First-principles data

ordered WSe0.5S1.5 (No. 6) by r2SCAN with spin–orbit coupling (remark: The undoped crystal's own electrons and holes change the coefficient by 10 μV/K or more up to 10¹⁸ per cm³ at 900 K, and the second set's often at heavier doping and lower temperature too. Those values hang on the gap, and on giving electrons and holes the same relaxation time. r2SCAN usually makes a gap too narrow. HSE06 gives these bands a gap of 1.39 eV) => S (undoped, τ ∝ 1/DOS, 600 K) 316 μV K⁻¹, S (undoped, τ ∝ 1/DOS, 900 K) 310 μV K⁻¹
Na3AgO2 (No. 72) by r2SCAN with spin–orbit coupling => S (undoped, τ ∝ 1/DOS, 900 K) -678 μV K⁻¹